gas-phase DEA reaction e⁻ + IBr → I⁻ + Br
functional: PBE0-D3(BJ)//ωB97X-D3(BJ)
remark: not checked against measurements
thermochemical threshold at 0 K: -1.17 eV

rutile TiO2, (101) film strained 50% of the way to the lattice of RhO2, space group P21/c, the ideal rutile cell's axes
functional: LDA
remark: the same calculation in r2SCAN+rVV10 missed its lab check; r2SCAN+rVV10 missed a lab check of how strain shifts anatase's soft mode; undoped rutile TiO2 comes out much too soft
wavenumber of the soft transverse optical phonon polarised along a: 129 cm^-1
soft-mode frequency along the b axis: 147 cm^-1
soft-mode frequency along the c axis: 129 cm^-1
soft-mode dielectric strength normalised to the sum over all polar phonons (E ∥ a): 0.71
soft-mode share of the b-axis lattice permittivity: 0.95
soft-mode fraction of the ionic dielectric constant along c: 0.38

GaAs(110), with one OH on each top Ga and one H on each top As, reaction O-H* + MoO2Cl2 → O-MoO2Cl* + HCl (first ligand exchange), 1.35 nm² cell
functional: transition-state theory on r²SCAN+rVV10
remark: this method missed its lab check on barriers; the products lie above the transition state
log10(rate/s⁻¹) per free site from the gas at 1 Torr, 400 °C: 4.3
log10 of the rate coefficient in s⁻¹ for crossing the barrier out of the adsorbed state at 100 °C: 5.8
log10 of the rate coefficient in s⁻¹ for crossing the barrier out of the adsorbed state at 200 °C: 7.3
log10 of the rate coefficient in s⁻¹ for crossing the barrier out of the adsorbed state at 300 °C: 8.3
log10 of the rate coefficient in s⁻¹ for crossing the barrier out of the adsorbed state at 400 °C: 9.0

InGaZnO4 in the amorphous phase, In atom (bonded to 5 O; 2.98 Å from the defect) at an O vacancy (charge +2; the missing O was bonded to 1 In, 1 Ga and 1 Zn; nearest metals In at 2.1 Å, Ga at 2.3 Å, Zn at 2.4 Å, In at 3.0 Å and In at 3.4 Å)
functional: r2SCAN
remark: not checked against measurements; a learned potential made the glass; without the cell's charged background, about 0.2 eV higher per unit of positive charge; with the core hole its sign may differ
In 1s BE shift (initial state only) vs. mean In BE of the defect-free film: 0.60 eV
initial-state In 1s core-level binding energy shift relative to the same atom in the defect-free structure: 0.21 eV

In in place of one Sc atom 2.6 Å below the Al/Sc-terminated Al3Sc(111) surface, In relaxes off the site
functional: rev-vdW-DF2
vertical position of In above the clean surface's outermost atoms: -1.77 Å
deviation of the indium atom from the regular lattice position: 0.81 Å
shortest d(In–Al): 2.86 Å
QTAIM charge of In: -0.42 e
maximum atomic displacement d_max in the host: 0.51 Å

amorphous Ga-Zn oxide (Ga:Zn = 1:2), O atom (bonded to 2 Ga and 2 Zn; 3.31 Å from the defect) at an O vacancy (charge 0; the missing O was bonded to 1 Ga and 2 Zn; nearest metals Ga at 1.5 Å, Zn at 1.6 Å, Zn at 2.0 Å, Ga at 3.1 Å and Zn at 3.6 Å)
functional: HSE06 on r²SCAN geometries
remark: such values missed their lab check; a learned potential made the glass
NQCC C_Q for ¹⁷O: -2.78 MHz

BO* → B* + O* on Mo(111)
functional: RPBE//rev-vdW-DF2
remark: not checked against measurements
ΔE_r (each adsorbed species calculated separately): 0.42 eV

ZrO2 (polar orthorhombic, No. 29) doped with Y and Nb on 6.25% and 6.25% of the cation sites respectively, (001)-oriented film, ε = 0% (biaxial), one Zr28Y2Nb2O64 special quasirandom structure, monodomain, x1 along the long cell axis, x3 along P referenced to fluorite
functional: PBEsol
remark: not checked against measurements
elastic constant C11: 349 GPa
elastic constant C22: 367 GPa
elastic constant C33: 355 GPa
elastic constant C23: 123 GPa
elastic constant C13: 108 GPa
elastic constant C12: 139 GPa

gas-phase reaction Si(NMe2)3(OH) → Si(NMe2)3 + OH
functional: ωB97M-V//PBE0-D3(BJ)
remark: not checked against measurements
bond dissociation enthalpy at 298 K: 565.2 kJ mol⁻¹
reaction free energy at 298 K and 1 bar: 515 kJ mol⁻¹
reaction free energy at 500 K and 1 bar: 481 kJ mol⁻¹
reaction free energy at 700 K and 1 bar: 447 kJ mol⁻¹

pristine TiN(100), reaction [C4H12NSi]* + Hf(NMe2)4 → NMe2* + [C4H12NSi]Hf(NMe2)3* (Hf(NMe2)4 = tetrakis(dimethylamido)hafnium) at a full inhibitor layer of bis(dimethylamino)dimethylsilane (bound by SiMe2(NMe2)2 → SiC4H12N* + C2H6N*; 1.1 per nm²), 1.78 nm² supercell
functional: r²SCAN+rVV10
remark: an unconfirmed saddle; other bonds change too
q_B(reacting Ti, TS) from Bader charge analysis: 1.90 e
q_B(reacting Hf, TS) from Bader charge analysis: 2.40 e

undercoordinated As atom with a dangling bond and back bonds to two Ga and one In near the interface between Al2O3 and (110) In0.5Ga0.5As, In0.5Ga0.5As side, 0.6 Å from interface 1, i.e. the upper (110) face of In0.5Ga0.5As meeting Al2O3
functional: HSE06
remark: one site in one model; the defect moves or rebonds away from this site; a charge may be bound only by the small cell; this method missed its lab check
isotropic As-75 hyperfine coupling constant of the atom with the largest spin density, charge state 0: 20.4 MHz

indium gallium oxide (amorphous, 3 In per 1 Ga), Ga atom (bonded to 4 O; 3.76 Å from the defect) (the higher in coupling of 2 such) at interstitial H (charge -1; as H on metal; nearest metals In at 1.9 Å, In at 2.0 Å, In at 3.2 Å, In at 3.4 Å and In at 3.5 Å)
functional: r2SCAN
remark: such values missed their lab check; a learned potential made the glass; usually not the lowest form at this charge
gallium-71 quadrupolar coupling C_Q: 15.3 MHz
electric-field-gradient (EFG) asymmetry η: 0.40

H-occupied O vacancy in amorphous In-Ga oxide with In:Ga = 2:1, site mean, E_F set to the CBM, μ values = ½E(O2) and ½E(H2)
functional: r2SCAN
remark: a learned potential made the glass; not checked against measurements; some of its traps are shallow in r2SCAN, and may ionise in a larger cell
energy required to form the defect in charge state -1: 5.46 eV

an isolated pair of neutral H and Na atoms, lowest electronic state found, head-on collision, by centre-of-mass energy
functional: scalar-relativistic CCSD(T)
remark: not checked against measurements
turning-point distance for a collision energy of 1 eV: 1.180 Å
turning-point distance for a collision energy of 3 eV: 1.050 Å
turning-point distance for a collision energy of 10 eV: 0.793 Å
turning-point distance for a collision energy of 30 eV: 0.519 Å
turning-point distance for a collision energy of 100 eV: 0.3235 Å
turning-point distance for a collision energy of 300 eV: 0.1961 Å

acetic acid adsorbed on amorphous HfO2 with 6.7 F per nm², adsorbed without dissociation, 0.84/nm²
functional: r²SCAN+rVV10
remark: not checked against measurements; one small patch, and a learned potential made the glass; the surface is metastable, as it has a lower form; at best metastable, as a reacted form is lower in r2SCAN+rVV10; a bond of the surface opens
adsorption energy, defined as E(adsorbate/surface) − E(surface) − E(free adsorbate): -1.66 eV

dehydrated amorphous SiO2 with strained, exposed Si sites and 1.4 free OH/nm², C atom (in C3H9HfO3; bonded to 3 H and O; C-O 1.40 Å; one of 2 alike) of reacted Hf(OMe)4 (split into C3H9HfO3 (on O and Si) and CH3O (on Si)), surface coverage 0.69 nm⁻²
functional: HSE06 ΔSCF on r²SCAN+rVV10 geometries
remark: not checked against measurements; one small patch, and a learned potential made the glass; the surface is metastable, as it has a lower form; other products may be lower
C 1s core-level shift vs. C bonded to 3 H and O in gaseous hafnium tetramethoxide: -0.31 eV